With GGA-PBEsol, we obtain for Co<sub>i</sub> in Si (silicon) (charge state +1, 2 unpaired electrons) (remark: sensitive to a small gap between the defect's levels) a diagonal element of the isotropic on-site force-constant matrix of Co of 3.7 eV/Å².